Q: What does DFT-r2SCAN give for CdSb2O4 [C2/m]?
A: The density is 6.00 g cm⁻³, the ΔE vs. competing phases is 3 meV atom⁻¹ and the cohesion energy is 3.88 eV atom⁻¹.

Task: estimate the DFT-r2SCAN result for CoFeP [Pnma].
Answer: density 7.50 g cm⁻³, ΔE vs. competing phases -30 meV atom⁻¹, cohesion energy 4.69 eV atom⁻¹ and density of states at the Fermi level 0.25 per eV per atom